{"compound": "YGaAl₂O₆", "space_group": "R3", "method": "SevenNet-0 (machine-learned potential)", "polycrystalline shear modulus in the Voigt-Reuss-Hill approximation [GPa]": 78.56, "Young's modulus (Voigt–Reuss–Hill average) [GPa]": 205.2, "c11 [GPa]": 319.9, "c12 [GPa]": 153.4, "c13 [GPa]": 99.97, "c33 [GPa]": 258.9}